[r2SCAN+rVV10] zinc pyroarsenate (P-3, no. 147): D_calc = 5.61 g/cm³, E_hull (compound itself excluded from the hull) = 165 meV atom⁻¹, energy of cohesion = 4.04 eV per atom
[r²SCAN] CaNa2O4 (I-42d, no. 122): D_calc = 2.65 g/cm³, E_hull (compound itself excluded from the hull) = 8 meV atom⁻¹, energy of cohesion = 3.85 eV per atom
[r²SCAN] calcium tetrafluoroborate (P4/nnc, no. 126): D_calc = 2.36 g/cm³, E_hull (compound itself excluded from the hull) = 10 meV atom⁻¹, energy of cohesion = 5.41 eV per atom
[r2SCAN+rVV10] AcSi (Cmcm, no. 63): D_calc = 7.44 g/cm³, E_hull (compound itself excluded from the hull) = -20 meV atom⁻¹, energy of cohesion = 5.00 eV per atom, electronic DOS g(E_F) = 0.71 per eV per atom
[r²SCAN] KNb5O13 (Fmmm), no spin: D_calc = 4.03 g/cm³, energy of cohesion = 6.49 eV per atom
[OFR2] Lu5MgHf2N8 (C2/m): D_calc = 11.53 g/cm³, electronic DOS g(E_F) = 0.10 per eV per atom
[r²SCAN] B3Co2NiTaW2 (P21/c, no. 14): D_calc = 13.54 g/cm³, E_hull (compound itself excluded from the hull) = 11 meV atom⁻¹, energy of cohesion = 6.74 eV per atom, electronic DOS g(E_F) = 0.25 per eV per atom
[r²SCAN] N27Th26 (Fm-3m, no. 225): D_calc = 11.44 g/cm³, energy of cohesion = 7.05 eV per atom, electronic DOS g(E_F) = 0.465 per eV per atom